When In₃Al₂P₄As (Imm2) is calculated with HSE06 hybrid DFT, the calculated E_gap is 2.02 eV.
When the (101) surface plane of Ti₄FeRh (P4/mmm) (8.6 Å thick film) is calculated with HSE06 hybrid DFT, the calculated E_gap is 0.00 eV.
We ran r2SCAN meta-GGA on the (100) surface plane of orthorhombic YFO (Pnma) (8.3 Å thick film) and found that its calculated E_gap is 0.00 eV. Experimentally, YFeO3 (Pnma) has a band gap of 2.6 eV (n-type electrode).
We ran HSE06+D3(BJ) on HfZr₂S₂TeSe₃ (Cm) and found that its calculated E_gap is 0.61 eV.
When CaTcF₆ (Fm3̄m) is calculated with DFT-LDA, the calculated E_gap is 0.00 eV.
We ran r²SCAN+SOC on the (010) surface plane of TaNbMo₂ (Cmm2) (11.4 Å thick film) and found that its calculated E_gap is 0.00 eV.
We ran GGA-PBEsol on the (101) surface plane of cobalt digermanide (CoGe₂) (I4/mcm) (3.8 Å thick film) and found that its calculated E_gap is 0.00 eV. As measured, bulk CoGe2 (phase not stated) has a band gap of 0 eV (metallic, no gap).
We ran r2SCAN meta-GGA on PbFCl-type zirconium oxide sulfide and found that its calculated E_gap is 1.10 eV.
When the (112̄0) surface plane of cesium hexafluoroaurate(V) (CsAuF₆) (R3̄) (11.9 Å thick film) is calculated with HSE06 hybrid DFT, the calculated E_gap is 4.61 eV.
We ran HSE06 hybrid DFT on PdAuSn (I4mm) and found that its calculated E_gap is 0.00 eV.
When the (010) surface of Tl2Cu2HfSe4 (C2/m) (7.7 Å film) is calculated with HISS+SOC, the calculated E_gap is 1.90 eV.
We ran HSE06 hybrid DFT on the (110) surface plane of NbFe₂In (Fm3̄m) (4.3 Å thick film) and found that its calculated E_gap is 0.00 eV.
We ran optB86b-vdW on the (100) surface plane of niobyl arsenate (NbAsO₅) (P4/n) (16.5 Å thick film) and found that its calculated E_gap is 2.49 eV.
We ran HISS+SOC on the (11-20) surface of Pb2SnSeTe2 (P3m1) (8.9 Å film) and found that its calculated E_gap is 1.12 eV.
We ran HSE06 hybrid DFT on the (110) surface of MgZnGa (C2/m) (11.1 Å film) and found that its calculated E_gap is 0.00 eV.
When the (100) surface plane of Hg₅Se₂Te₃ (I4̄m2) (6.8 Å thick film) is calculated with r2SCAN meta-GGA, the calculated E_gap is 0.70 eV.
We ran HISS on the (101) surface plane of MgZrN₂ (I4₁/amd) (12.0 Å thick film) and found that its calculated E_gap is 2.82 eV.
When MgCd₂SSe₂ (Immm) is calculated with HSE06 hybrid DFT, the calculated E_gap is 1.07 eV.
When a film, in (100) orientation, of Fe₅Rh (~13 Å thick, outermost Fe replaced by Cu) is calculated with r2SCAN meta-GGA, the calculated E_gap is 0.00 eV.
We ran HSE12 on the (101̄0) surface plane of Cd₂ZnS₃ (P6₃mc) (6.9 Å thick film) and found that its calculated E_gap is 3.06 eV.
When YRuSi (P4/nmm) is calculated with GGA-PBEsol, the calculated E_gap is 0.00 eV.
When the (110) surface plane of L10 VRh (3.8 Å thick film) is calculated with BEEF-vdW, the calculated E_gap is 0.00 eV.
When the (010) surface plane of Nb₃Pd (Cmmm) (6.6 Å thick film) is calculated with HSE12s, the calculated E_gap is 0.00 eV.
We ran DFT-LDA on the (010) surface of MgZn2Te3 (Cc) (19.8 Å film) and found that its calculated E_gap is 1.61 eV.
We ran r²SCAN+rVV10 on W₃S₂ (I4/mmm) and found that its calculated E_gap is 0.00 eV.
We ran DFT-LDA on the (110) surface of Zr5Ti4Ir4 (I4/m) (7.5 Å film) and found that its calculated E_gap is 0.00 eV.
We ran r²SCANh on Pb₄STeSe₂ (P4/mmm) and found that its calculated E_gap is 0.81 eV.
When the (100) surface plane of Cs₃VO₂S₂ (Imm2) (9.8 Å thick film) is calculated with r2SCAN meta-GGA, the calculated E_gap is 2.17 eV.
When Zr3TaN2 (Cmcm) is calculated with HISS, the calculated E_gap is 0.00 eV.
When the (110) surface plane of Nb₂WMo₈ (C2/m) (9.3 Å thick film) is calculated with GGA-PBEsol, the calculated E_gap is 0.00 eV.
We ran GGA-PBEsol on V₂CoNi₂Si₄ (I4mm) and found that its calculated E_gap is 0.00 eV.
We ran DFT-LDA on CaY₂O₄ (Fd3̄m) and found that its calculated E_gap is 4.12 eV.